Calculated properties

antipolar Hf$_{0.5}$Zr$_{0.5}$O$_{2}$ (Pbca, No. 61) with 3.12% N occupancy of the anion positions and 1.56% of the O positions unoccupied to compensate, coherent with the (001) plane of the polar phase at 0% biaxial strain, in its own most stable orientation, one SQS supercell (Hf$_{16}$Zr$_{16}$O$_{61}$N$_{2}$)
functional: r2SCAN meta-GGA
remark: not checked against measurements
ΔE vs. polar Pca21 film: -8.8 meV per formula unit

monoclinic (P21/c) Hf0.5Zr0.5O2 with Ba on 3.12% of the cation sites and compensating vacancies on 1.56% of the O sites, clamped to the polar phase's (001) plane at +2% biaxial strain, in its own lowest orientation, one quasi-random Zr16Hf15BaO63 cell
functional: GGA-PBEsol
remark: not checked against measurements
ΔE vs. polar Pca21 film: -64.2 meV per formula unit

monoclinic (P21/c) HfO2 with Ba on 6.25% of the cation sites and compensating vacancies on 3.12% of the O sites, clamped to the polar phase's (001) plane at 0% biaxial strain, in its own lowest orientation, one quasi-random Hf30Ba2O62 cell
functional: DFT-LDA
remark: not checked against measurements
ΔE vs. polar Pca21 film: 23.7 meV per formula unit

antipolar orthorhombic (Pbca) ZrO2 with Ti on 12.5% of the cation sites, clamped to the polar phase's (111) plane at +2% biaxial strain, in its own lowest orientation, one quasi-random Zr28Ti4O64 cell
functional: HSE06 on r²SCAN+rVV10 geometries
remark: not checked against measurements; the polar phase is strongly distorted
ΔE vs. polar Pca21 film: 44.9 meV per formula unit